## rutile TiO2 with 1 C for Ti in 8 formula units, stress-free, space group Cm
DFT (LDA) results
remark: not checked against measurements
calculated band gap: 2.14 eV

## antipolar orthorhombic (Pbca) HfO2, clamped to the polar phase's (101) plane at -2% biaxial strain, in its own lowest orientation
r2SCAN+rVV10 results
remark: not checked against measurements
energy relative to the polar Pca21 film: -29.2 meV per formula unit

## hydroxylated ZrO₂(-111) in the monoclinic phase, with 4.5 bridging OH/nm², reaction Ru(tmm)(CO)3 → Ru(tmm)(CO)2* + CO (Ru(tmm)(CO)3 = tricarbonyl(trimethylenemethane)ruthenium) at a full inhibitor layer of butanal (bound by butanal + H* → C4H9O*; 3.0 per nm²), less one molecule per cell,, 1.33 nm² cell, gas at 10 Pa
transition-state theory on HSE06-D3(BJ)//r2SCAN+rVV10 results
remark: not checked against measurements; with estimated vibrations
log10 of the net rate per site in s⁻¹, ignoring competing reactions (150 °C): -13.1
log10 of the net rate per site in s⁻¹, ignoring competing reactions (250 °C): -10.9
log10 of the net rate per site in s⁻¹, ignoring competing reactions (350 °C): -9.3

## gas-phase ion-pair formation e⁻ + SiH3(iPr) → SiH3⁻ + iPr⁺ + e⁻
r2SCAN-D4//ωB97X-D3(BJ) results
remark: not checked against measurements
thermochemical threshold energy at 0 K: 9.20 eV

## Nb–Os pair (neutral atoms, isolated), lowest electronic state found, relative to the separate atoms
scalar-relativistic CCSD(T) results
remark: not checked against measurements; lacks spin-orbit coupling, which matters here
interaction energy (2 Å apart): -4.506 eV

## anatase TiO₂:Ga (4 Ga replacing Ti, 2 O vacancies, 8-formula-unit cell), lowest arrangement found, stress-free, space group P1, the ideal anatase cell's axes a ≤ b
DFT-PBEsol results
remark: the same calculation in PBEsol on the r2SCAN+rVV10 structure missed its lab check; the anatase cell is probably only metastable; the anatase cell is partly reconstructed
optical permittivity along a: 4.72
optical permittivity along b: 4.90
optical permittivity along c: 5.21

## amorphous Ta₂O₅ with 4.7×10¹⁴ OH/cm², reaction O-H* + MoO2(acac)2 → O-MoO2(acac)* + Hacac (MoO2(acac)2 = bis(acetylacetonato)dioxomolybdenum), 1.27 nm² cell, gas at 10 Pa
transition-state theory on optB88-vdW//r2SCAN+rVV10 results
remark: not checked against measurements; one patch of a glass that a learned potential made; the slab has a lower form
Arrhenius activation energy of desorption of the gaseous product (250 °C): 1.12 eV
log10 of the rate constant of desorption of the gaseous product in s⁻¹ (250 °C): 7.7

## amorphous InGaZnO4 of low density (5.53 g/cm³), O atom (bonded to 3 In and 1 Zn; 3.27 Å from the defect) at an O vacancy holding two H (charge +2; as one H on metal and a hydroxyl; the missing O was bonded to 1 In, 1 Ga and 1 Zn; nearest metals Zn at 1.9 Å, In at 2.1 Å, Ga at 2.7 Å, Zn at 3.4 Å and Zn at 3.4 Å)
LAK on r2SCAN geometries results
remark: such values missed their lab check; a learned potential made the glass
quadrupole coupling C_Q of ¹⁷O: 1.36 MHz

## TaNi₃ [#59], r2SCAN structure, axes a < c < b
LAK results
product ρλ of resistivity and mean free path (constant mean free path, along a): 12.3 ×10⁻¹⁶ Ω m²
product ρλ of resistivity and mean free path (constant mean free path, along b): 10.3 ×10⁻¹⁶ Ω m²
product ρλ of resistivity and mean free path (constant mean free path, along c): 25.9 ×10⁻¹⁶ Ω m²
product ρλ of resistivity and mean free path (constant mean free path, from the conductivity's mean over directions): 13.8 ×10⁻¹⁶ Ω m²

## cubic Y₂O₃ [#206], O self-interstitial, charge -1, spin 1/2, about C1 symmetry, nucleus: O with 4 Y at 2.23 to 2.30 Å, 2.71 Å from the atom with the most spin
PBEsol on HSE06 geometries results
remark: this charge is never the stable one
isotropic ¹⁷O hyperfine coupling a: -7.13 MHz
axial ¹⁷O hyperfine coupling b (A∥ = a + 2b): -10.5 MHz
quadrupole coupling eQVzz/h of ¹⁷O: -0.95 MHz
net spin on the atom (in its Voronoi cell): 0.067 electrons

## pristine (100) surface of TiN, reaction [C4H9S]* + Mo(PhEt)2 → [C4H9S]Mo(PhEt)* + PhEt (Mo(PhEt)2 = bis(ethylbenzene)molybdenum) at a full inhibitor layer of butanethiol (bound by BuSH → C4H9S* + ½ H2; 5.6 per nm²), 1.78 nm² cell, gas at 10 Pa
transition-state theory on optB88-vdW//r2SCAN+rVV10 results
remark: not checked against measurements; from a constrained structure, not a true saddle; its electronic state is in doubt; the reference layer relaxed to a lower form; with estimated vibrations
log10 of the rate constant of the reaction from the adsorbed state in s⁻¹ (250 °C): -46.7

## amorphous oxide of In and Ga in the atomic ratio 1:5, O atom (bonded to 1 In and 2 Ga; 2.97 Å from the defect) at an O vacancy (charge +2; the missing O was bonded to 3 Ga; nearest metals Ga at 2.0 Å, Ga at 2.1 Å, Ga at 2.5 Å, In at 3.0 Å and Ga at 3.3 Å)
DFT-r2SCAN results
remark: not checked against measurements; a learned potential made the glass; without the cell's charged background, about 0.2 eV higher per unit of positive charge; with the core hole its sign may differ
initial-state O 1s binding-energy shift (relative to its element's mean in the defect-free film): -0.24 eV
initial-state O 1s binding-energy shift (relative to the same atom without the defect): 0.34 eV